Simulation summary

Within DFT (r2SCAN), an O atom (bonded to 2 Ga and 1 Zn; 3.88 Å from the defect) at interstitial H (charge +1; as a hydroxyl; nearest metals Zn at 2.2 Å, Zn at 2.4 Å, Zn at 2.5 Å, Ga at 2.7 Å and Zn at 2.9 Å) in amorphous GaZnO_x (Ga/Zn = 2/1) (remark: such values missed their lab check; a learned potential made the glass) is found to have a quadrupole coupling C_Q of ¹⁷O of 4.32 MHz and a field-gradient asymmetry η of 0.27. the (301)[010] symmetric tilt grain boundary in C11b WSi2 was studied in PBEsol+SOC + Landauer transport (remark: the same calculation in r2SCAN missed its lab check on pure metals' clean boundaries; may not be converged; sensitive to the cell, as the crystal has few channels), where its specific resistance equals 11.1 fΩ m², its mean electron reflection probability equals 60.2 % and its Landauer conductance per area equals 0.05408 ×10¹⁵ S/m². The reaction [C6H6N]* + Mo(CO)6 → [C6H6N]Mo(CO)5* + CO at a full inhibitor layer of aniline (bound by aniline + OH* → C6H6N* + H2O; 4.5 per nm²), less one molecule per cell, on non-crystalline Al2O3 with 7.2 surface OH groups per square nanometer (1.11 nm² cell) was studied in r2SCAN+rVV10 (remark: not checked against measurements; one patch of a glass that a learned potential made; the slab has a lower form), where its transition-state energy (relative to the separated reactants) equals 1.17 eV, its activation barrier (from the adsorbed state) equals 1.65 eV, its reaction energy (from the separated reactants to the adsorbed products) equals 0.49 eV and its reaction energy (from the separated reactants to the separated products) equals 0.50 eV. Within rev-vdW-DF2, the elementary step *Al(CH3CH(CH3)O)Cl → *Al(CH3CH(CH3)O) + *Cl on the Al termination of γ-TiAl(110) is found to have a Al-Cl distance in the transition state (breaking bond) of 3.39 Å, a magnitude of the transition state's imaginary frequency (rigid slab) of 44 cm-1, a net Bader charge on the adsorbate in the transition state of -0.98 e and a zero-point correction to the forward barrier of -0.02 eV. Within DFT (r2SCAN), interstitial C in hcp Ru (P63/mmc) (in the lowest form on its migration path) (remark: a rival form or path lies close; the same calculation in PBEsol missed its lab check) is found to have a relaxation volume of 8.0 Å³. Within r2SCAN+rVV10 on rescaled PBEsol geometries, the close-packed ledge of type A, with a fourfold microfacet, on (111)-oriented surfaces of CoSi2 (fluorite structure, unreconstructed, terrace ending in a whole Si-Co-Si layer, one layer high, from the vicinal (223) surface with terraces 15.2 Å wide, third lowest-energy edge termination in PBEsol at midway chemical potentials, whose least coordinated atom is Co with 4 neighbours, with 1 fewer Si atom per period than the crystal and its terraces would have) (remark: such dipoles came out smaller than the few measured ones) is found to have a step dipole moment per period (positive if it lowers the work function) of 0.715 D. Within PBEsol + Boltzmann transport with a constant mean free path, BaPd (Cmcm) (r2SCAN structure, axes a < c < b) (remark: the same calculation in r2SCAN missed its lab check; the mean Hall coefficient's sign depends on the scattering that is assumed; so anisotropic that a polycrystal's value can lie far from the mean) is found to have an ordinary weak-field Hall coefficient at 295 K (negative if electron-like) (field along a) of -2.92 ×10⁻¹⁰ m³/C, an ordinary weak-field Hall coefficient at 295 K (negative if electron-like) (field along b) of 47.6 ×10⁻¹⁰ m³/C, an ordinary weak-field Hall coefficient at 295 K (negative if electron-like) (field along c) of -73.0 ×10⁻¹⁰ m³/C and an ordinary weak-field Hall coefficient at 295 K (negative if electron-like) (averaged over directions) of -9.45 ×10⁻¹⁰ m³/C. Within HSE06 on r2SCAN+rVV10 geometries, Hf0.5Zr0.5O2 + 9.38 at.% Cd (cation basis), orthorhombic Pbca, antipolar, with 4.69% of O sites empty to balance the dopant charge (stress-free, one quasi-random Zr15Hf14Cd3O61 cell) (remark: not checked against measurements; the polar phase is strongly distorted; a more distorted form of the stress-free polar phase is lower) is found to have a highest filled level relative to the polar Pca21 phase's (aligned at the anions) of -0.05 eV and a lowest empty level relative to the polar Pca21 phase's (aligned at the anions) of -0.18 eV.